Calculated properties

Crystal; Symmetry; Theory; Bulk elastic modulus [GPa]
ordered Cd0.25Zn0.75Se; No. 215; r2SCAN+D3(BJ); 64